β-Si<sub>3</sub>N<sub>4</sub>(0001) with a mixed termination of 6.0 NH<sub>2</sub> nm⁻² and 6.0 NH nm⁻², etch step (*N)2(*NH)SiH + HF(g) → (*N)2(*NH)SiF + H2(g) (HF replacing H), A<sub>cell</sub> = 1.50 nm²; r2SCAN+rVV10; calculated energy gap E<sub>g</sub> of the thin slab with its surface states prior to the reaction: 3.80 eV; calculated E<sub>g</sub> of the thin slab at the TS, surface states included: 3.90 eV; calculated HOMO–LUMO gap of the thin slab after the step (including surface states, any gaseous product removed): 3.86 eV
amorphous-phase Al<sub>2</sub>SiO<sub>5</sub>, one Ar atom; PBE0-D3(BJ) on r2SCAN+rVV10 geometries (remark: not checked against measurements; a learned potential made the glass); median E<sub>a</sub> for permeation (highest transition state on the easiest route through the glass vs. the free gas, n = 5 cells): 2.89 eV
reaction Mo(CO)6(g) → Mo(CO)5(g) + CO(g); B2GP-PLYP-D3(BJ)//ωB97X-D3(BJ) (remark: not checked against measurements); BDE(0 K): 1.76 eV
a 2-atom Ti cluster on bare MgO(100), lowest form found, unreacted with the surface; rev-vdW-DF2 (remark: the same calculation in r2SCAN+rVV10 missed its lab check); island binding energy per atom with respect to well-separated adatoms (> 0 if bound): 0.88 eV; binding energy of one atom to the rest of the adsorbed cluster, relative to an isolated adatom (positive if bound): 1.77 eV; formation energy per atom with respect to bulk metal: 2.72 eV; cohesive energy per atom of the adsorbed cluster, including its bonding to the surface, vs. free atoms (positive = bound): 2.66 eV
gaseous CrO2Cl(NH2), name: amidochlorodioxochromium; ωB97X-D3(BJ); angle O-Cr-O: 112 degrees
OH-terminated m-ZrO<sub>2</sub>(-111) (4.5 bridging OH nm⁻²), surface O atom (bonded to 2 H and Zr; donating an H bond to O; 0.5 Å above the adsorbate-free surface's top heavy atom) beside reacted EtCOOH (split into C3H5O2 (on Zr) and H (on O)), areal coverage of 0.75 per square nanometer; r2SCAN+rVV10 (remark: other products may be lower); d<sub>min</sub>(O–H): 0.97 angstrom; longest O-H bond distance: 1.02 angstrom; bonded O–Zr distance: 2.28 angstrom; H···O hydrogen-bond length (as donor): 1.58 angstrom
gaseous Ta(vinyl)F4, name: tetrafluoro(vinyl)tantalum; B2GP-PLYP-D3(BJ)//ωB97X-D3(BJ) (remark: not checked against measurements); IE_v: 11.17 eV; adiabatic ionisation energy: 9.81 eV; vertical electron affinity (VEA): 0.57 eV; adiabatic electron affinity E<sub>ea</sub>: 1.15 eV; vertical detachment energy of the anion: 1.62 eV
amorphous Ta<sub>2</sub>O<sub>5</sub> with 4.7 OH/nm², reaction OH* + BuSH → SBu* + H2O (BuSH = butanethiol), in-plane cell area 1.27 nm²; HSE06-D3(BJ)//r2SCAN+rVV10 (remark: not checked against measurements; one patch of a glass that a learned potential made; the slab has a lower form); reaction energy before product desorption, relative to the separated reactants: -0.96 eV; ΔE, separated reactants → separated products: -0.28 eV; reaction energy for desorption of the gaseous product: 0.69 eV
aqueous conversion of [SnF(OH)2]⁻ (trigonal pyramidal, singlet) to [SnF(OH)2(H2O)]⁻ (seesaw, singlet), balanced with H2O(l); ωB97M-V/SMD//B3LYP-D4 with 12 explicit outer waters and a learned potential's vibrations (remark: not checked against measurements; unsure by about 10 kJ/mol); standard Gibbs energy change (ΔG°, 25 °C): 17.0 kJ/mol
ZnInGaO4 (R3m), Cr on Ga's site, ordered model, charge +1, 2 unpaired electrons, no free-carrier scattering, 1e20 defects/cm³, averaged over directions; r2SCAN + T-matrix and Boltzmann transport (remark: this method missed its lab check on dopants that give free carriers; the defect's scattering is probably a little low; leaves out scattering by the defect's spin or reorientation; the real, disordered material conducts heat much less well); κ<sub>lat</sub> at room temperature with the defect modeled as a pure force-constant perturbation: 23.8 W m⁻¹ K⁻¹
Cl⁻ coordination to aqueous [ZrCl<sub>5</sub>(H<sub>2</sub>O)]⁻ that releases H<sub>2</sub>O and forms [ZrCl<sub>6</sub>]²⁻; r2SCAN-D4/SMD//B3LYP-D4 with no outer waters (remark: the same calculation in ωB97M-V/SMD missed its lab check; the method's mean absolute error on like measurements is 8.8 log units); log₁₀ K<sub>bind</sub> (25 °C): 4.5
hexagonal La<sub>2</sub>O<sub>3</sub> (P-3m1), Va<sub>La</sub> defect, charge -3, atom: O with 3 La at 2.29 to 2.32 Å, 2.5 Å from the defect; r2SCAN ΔSCF (remark: such values missed their lab check); O 1s binding energy shift with respect to the corresponding site in the pristine bulk: -0.71 eV; O 1s core-level shift with respect to the site-averaged pristine bulk value: -0.58 eV; initial-state contribution to the O 1s core-level shift relative to the same site in the perfect crystal: -0.69 eV; final-state term of the O 1s CLS (referenced to the equivalent site in the defect-free bulk): -0.02 eV
gaseous Rh(SiH2Cl)CpCl; ωB97X-D3(BJ); magnitude of the dipole moment: 5.64 D
a-InGaZnO (In:Ga:Zn = 4:1:1), Ga atom (bonded to 4 O at 1.81 to 1.89 Å), pristine structure from quench run 2; r2SCAN with semicore states (remark: such values missed their lab check; a learned potential made the glass); ⁷¹Ga NMR quadrupolar coupling parameter C_Q: -13.6 MHz
gaseous CrF2, name: chromium difluoride; B2GP-PLYP-D3(BJ)//ωB97X-D3(BJ) (remark: not checked against measurements); IE_v: 10.13 eV; adiabatic ionisation energy: 9.81 eV; vertical electron affinity (VEA): 1.03 eV; adiabatic electron affinity E<sub>ea</sub>: 1.62 eV; vertical detachment energy of the anion: 1.81 eV
wurtzite AlN with Sr on 8.33% of the cation sites and Zr on 8.33% of the cation sites, stress-free, one quasi-random Al40Sr4Zr4N48 cell; PBEsol; static dielectric constant perpendicular to c at fixed strain: 10.01; κ<sub>33</sub> (static, fixed strain): 12.57